DFT results

Compound, Symmetry, System, Method, Remark, Density of states within about 0.4 eV of the Fermi energy [states/eV per atom]
CSi5, P3m1, "neutral Si vacancy (site 2 of 5), 24-atom cell", DFT-LDA, doubtful, 0.239